First-principles data

We ran r2SCAN+SOC on the (110) surface of La2ScZn [P4mm] (5.0 Å film) (remark: doubtful: it includes the strain energy of another functional's geometry) and found that its specific surface energy is 0.85 J m⁻².
We ran r2SCAN+D3(BJ) on a phosphorus-on-selenium substitution (P$_{\mathrm{Se}}$) (site 2 of 5) in ordered Ga$_{0.5}$Al$_{0.5}$Te$_{0.375}$Se$_{0.625}$ [P3m1, no. 156] (1 in 20) and found that its substitution energy E$_{sub}$ is 1.61 eV.
We ran HSE06 on a neutral antimony-on-arsenic antisite (Sb$_{\mathrm{As}}$) (site 1 of 2) in Y$_6$Sb$_2$As$_3$Te [P$\bar{1}$, no. 2] (36-atom cell) and found that its electronic density of states near the Fermi level (within about 0.4 eV) is 0.177 states/eV per atom.
When neutral interstitial gallium (Ga$_{\mathrm{i}}$) in ordered Sc$_{0.25}$Ga$_{0.125}$Al$_{0.625}$N [Cm, no. 8] (32-atom cell, from the pure elements) is calculated with LDA (remark: doubtful: it includes the strain energy of another functional's geometry), the formation energy E$_f$ is 6.88 eV.
We ran r2SCAN+rVV10 on a neutral oxygen monovacancy (V$_{\mathrm{O}}$) (site 2 of 3) in NbTi$_3$O$_8$ [C2/m, no. 12] (36-atom cell) (remark: doubtful: the average over energy may be far from the value at the Fermi level itself, and can even change the other way) and found that its electronic density of states near the Fermi level (within about 0.4 eV) is 0.511 states/eV per atom.
When HgAsP [R3m, no. 160] is calculated with r²SCAN, the E$_f$ is 0.04 eV/atom.
We ran PBEsol on a titanium-on-tantalum substitution (Ti$_{\mathrm{Ta}}$) (4-fold site) in Ta$_3$Si [P1, no. 1] (1 in 24) (remark: doubtful: it relaxed to a cell whose proportions differ from the given one's by over 8%) and found that its substitution energy E$_{sub}$ is -0.31 eV.
When HfAu$_5$ [Cmmm, no. 65] is calculated with vdW-DF-C09, the electronic density of states near the Fermi level (within about 0.2 eV) is 0.448 states/eV per atom.
When a strontium-on-lanthanum substitution (Sr$_{\mathrm{La}}$) in La$_2$IrRh$_3$Ga$_4$ [C222, no. 21] (1 in 6) is calculated with r2SCAN+SOC, the electronic density of states near the Fermi level (within about 0.4 eV) is 0.460 states/eV per atom.
When FeNb$_2$S$_6$ [Cm, no. 8] is calculated with rVV10, the atomic volume is 18.8 Å³/atom.
When In$_2$NAs [Pmc2$_1$, no. 26] is calculated with r2SCAN+SOC, the electronic density of states near the Fermi level (within about 0.4 eV) is 0.068 states/eV per atom.
When a tellurium-on-selenium substitution (Te$_{\mathrm{Se}}$) in ordered PdSe$_{0.5}$S$_{1.5}$ [P2$_1$, no. 4] (1 in 4) is calculated with LDA, the electronic density of states near the Fermi level (within about 0.4 eV) is 0.179 states/eV per atom.
When HgSbP (11$\bar{2}$0) [P3m1, no. 156] (3.8 Å film) is calculated with r²SCAN, the calculated minimum direct band gap is 0.428 eV.
When the (100) surface of La4In2O [I4/mmm] (9.8 Å film) is calculated with HSE03 (remark: doubtful: it includes the strain energy of another functional's geometry), the specific surface energy is 0.85 J m⁻².
When Pd$_2$B (001) [Pnnm, no. 58] (4.7 Å film) is calculated with r2SCAN+SOC, the E$_{vac}$ − E$_F$ is 4.77 eV.
We ran HSE06 on tetragonal Cs$_2$AgF$_4$ (001) (14.4 Å film) and found that its E$_{vac}$ − E$_F$ is 4.81 eV.
When TiAgAl$_2$ (110) [P4mm, no. 99] (8.4 Å film) is calculated with LDA (remark: doubtful: it includes the strain energy of another functional's geometry), the specific surface energy is 1.48 J m⁻².
When a (010)-cut slab of IrNiO$_4$ (about 12 Å thick ({110} on the underlying tetragonal axes), with S for the outermost O) is calculated with r²SCAN, the magnetization M is 0.24 μB per atom.
We ran r2SCAN+rVV10 on a tellurium-on-vanadium substitution (Te$_{\mathrm{V}}$) in scheelite-type scandium vanadate [I4$_1$/a, no. 88] (1 in 4) and found that its substitution energy E$_{sub}$ is 6.27 eV.
We ran HSE12 on Mg$_6$Pt$_2$Ag (10$\bar{1}$0) [P$\bar{3}$m1, no. 164] (8.0 Å film) (remark: doubtful: it includes the strain energy of another functional's geometry) and found that its specific surface energy is 1.10 J m⁻².
When YCuSTe [R-3m] is calculated with HSE06, the lattice parameter a is 4.405 Å and the cell length c is 33.84 Å.
We ran r2SCAN+D3(BJ)+SOC on pyrite-type palladium pernitride and found that its calculated energy gap between occupied and unoccupied states is 0.043 eV.
When a neutral oxygen monovacancy (V$_{\mathrm{O}}$) (2-fold site) in Sr$_3$Ta$_2$O$_8$ [R$\bar{3}$m, no. 166] (52-atom cell, from the pure elements) is calculated with r²SCAN, the formation energy E$_f$ is 5.77 eV.
We ran r2SCAN+D4 on ordered CdS$_{0.8}$Se$_{0.2}$ (11$\bar{2}$0) [R$\bar{3}$m, no. 166] (3.8 Å film) and found that its specific surface energy is 0.64 J m⁻².